Simulation summary

* Si2BAs (2 1 1) surface in #122: r²SCAN+rVV10 (remark: may be polar) surface energy 1.75 J/m²
* V4GaAlN2 (10-12) surface in #187: r2SCAN surface energy 1.95 J/m²
* SrMn2F6 (0 1 0) surface in #62: r²SCAN+U surface energy 0.65 J/m²
* Ir2VSn (1 1 1) surface in #139: r2SCAN surface energy 1.91 J/m²